Computed values

crystal; symmetry; method; remark; magnetic moment per atom [μ_B/atom]
monoclinic Ta₆Ru₆SiTe₂₃; Cm, No. 8; DFT-r2SCAN; -; 0.00
Ni6GaGe; Fm-3m; DFT-r2SCAN; -; 0.16
monoclinic CuAs₂O₆; C2/m, No. 12; DFT-r2SCAN; -; 0.00
cubic La₃MgO; Pm-3m, No. 221; r2SCAN+rVV10; -; 0.00
orthorhombic Ti₂₁Ge₁₁; Amm2, No. 38; DFT-r2SCAN; the magnetic order is undecided; 0.01
monoclinic Ni₈Zn₃Ga₃Sn₁₀; P2, No. 3; DFT-r2SCAN; -; 0.00
tetragonal Li₃Pd₂; I4/mmm, No. 139; r2SCAN+D4; -; 0.00
monoclinic ZrGe₇O₁₆; C2, No. 5; DFT-PBEsol; -; 0.00
rhombohedral Ag₄TiSn₃Te₈; R-3m, No. 166; DFT-r2SCAN; the magnetic order is undecided; 0.05
MgWN2; R3m; DFT-r2SCAN; -; 0.00
KNH2; P21/m; vdW-DF3-opt2; -; 0.00
Ir15O2; P-3; DFT-r2SCAN; -; 0.00